| Formula | Space group | Case | Functional | ρλ along the c-axis [10⁻¹⁶ Ω m²] |
|---|---|---|---|---|
| trigonal LaNi2As2 | P-3m1 | at the lattice parameters of SrNi2As2 | PBEsol | 15.32 |